First-principles data

According to r2SCAN, cubic Mg3ZnS4 [P-43m, no. 215] has an onset of strong absorption (10 per μm) of 4.531 eV, a reflectance at 589 nm of 13.67 %, a refractive index at 589 nm of 2.173, an extinction coefficient at 589 nm of 0.000, a refractive index at 193 nm of 2.749 and an extinction coefficient at 193 nm of 1.412. According to HSE06, CuHg2BS4 [I-4] has an onset of strong absorption (10 per μm) of 2.320 eV, a reflectance at 589 nm of 27.94 %, a refractive index at 589 nm of 3.199, an extinction coefficient at 589 nm of 0.356, a refractive index at 193 nm of 2.363 and an extinction coefficient at 193 nm of 1.542. According to r2SCAN, LaYAl2O6 [P4/mmm] (1 + 1 superlattice) has an onset of strong absorption (10 per μm) of 5.187 eV, a reflectance at 589 nm of 12.74 %, a refractive index at 589 nm of 2.110, an extinction coefficient at 589 nm of 0.000, a refractive index at 193 nm of 2.476 and an extinction coefficient at 193 nm of 0.802. At the r2SCAN level, orthorhombic SnGeSe4 [P2221, no. 17] (2/2 SL) shows an onset of strong absorption (10 per μm) of 2.357 eV, a reflectance at 589 nm of 28.54 %, a refractive index at 589 nm of 3.291, an extinction coefficient at 589 nm of 0.094, a refractive index at 193 nm of 1.866 and an extinction coefficient at 193 nm of 1.762. At the r2SCAN+D3(BJ) level, BaMg2Sb2 [I4/mmm] shows an onset of strong absorption (10 per μm) of 1.974 eV, a reflectance at 589 nm of 41.50 %, a refractive index at 589 nm of 4.427, an extinction coefficient at 589 nm of 0.903, a refractive index at 193 nm of 0.834 and an extinction coefficient at 193 nm of 2.121. At the r2SCAN level, trigonal Cs6TeSe5 [P31m, no. 157] shows an onset of strong absorption (10 per μm) of 3.608 eV, a reflectance at 589 nm of 11.91 %, a refractive index at 589 nm of 2.054, an extinction coefficient at 589 nm of 0.021, a refractive index at 193 nm of 1.377 and an extinction coefficient at 193 nm of 0.841. At the PBEsol level, ST12 silicon shows an onset of strong absorption (10 per μm) of 1.635 eV, a reflectance at 589 nm of 62.34 %, a refractive index at 589 nm of 6.916, an extinction coefficient at 589 nm of 3.287, a refractive index at 193 nm of 0.637 and an extinction coefficient at 193 nm of 2.749. When Si (Fd-3m) is measured, the refractive index is 3.4179 (at 10000 nm, 300 K). According to HSE06, tetragonal Tl2Ag2SeS [P4mm, no. 99] (1/1 SL) has an onset of strong absorption (10 per μm) of 1.637 eV, a reflectance at 589 nm of 32.01 %, a refractive index at 589 nm of 3.512, an extinction coefficient at 589 nm of 0.551, a refractive index at 193 nm of 1.892 and an extinction coefficient at 193 nm of 1.933. At the PBEsol+D3 level, Mg3ZnSe4 [P-43m] shows an onset of strong absorption (10 per μm) of 3.301 eV, a reflectance at 589 nm of 20.32 %, a refractive index at 589 nm of 2.642, an extinction coefficient at 589 nm of 0.002, a refractive index at 193 nm of 2.206 and an extinction coefficient at 193 nm of 1.670. At the HSEsol level, Mg4ZnHgAs4 [P3m1] (1 + 1 superlattice) shows an onset of strong absorption (10 per μm) of 1.866 eV, a reflectance at 589 nm of 41.20 %, a refractive index at 589 nm of 4.373, an extinction coefficient at 589 nm of 0.937, a refractive index at 193 nm of 1.242 and an extinction coefficient at 193 nm of 2.623. At the r2SCAN level, scheelite zirconium germanate shows an onset of strong absorption (10 per μm) of 4.901 eV, a reflectance at 589 nm of 13.36 %, a refractive index at 589 nm of 2.152, an extinction coefficient at 589 nm of 0.000, a refractive index at 193 nm of 2.763 and an extinction coefficient at 193 nm of 0.715. At the MGGAC level, tetragonal ZrSnSi2O8 [I-4, no. 82] (1/1 SL) shows an onset of strong absorption (10 per μm) of 4.883 eV, a reflectance at 589 nm of 10.69 %, a refractive index at 589 nm of 1.971, an extinction coefficient at 589 nm of 0.000, a refractive index at 193 nm of 2.227 and an extinction coefficient at 193 nm of 0.295.